Be at an Ni site in a-Ni50Zr50, sample mean, one value per site; RPBE on r2SCAN geometries (remark: not checked against measurements; a learned potential made the glass; only 2 sites gave a value); substitutional formation energy referenced to bulk Be and bulk Ni 0.89 eV
TiN(100) with each replaced N exchanged for 3 F, 2.8 per nm², starting from the bare surface, recoil ejection of F from the surface, momentum imparted along the outward normal to F lying 2.13 Å below the uppermost atom and held to the surface by 4 F-Ti bonds, 0.71 nm² surface cell at 0 K; r²SCAN (remark: not checked against measurements); unrelaxed removal energy of neutral F (all atoms fixed) 6.17 eV